Computed values

Compound, Symmetry, Case, Theory, Volume [Å³/atom]
AuCu5I6, No. 156, -, DFT-PBEsol, 27.6
β-NaFeO2-type magnesium silicon nitride, -, +2% uniaxial strain along [100], SevenNet-l3i5 (machine-learned potential), 11.0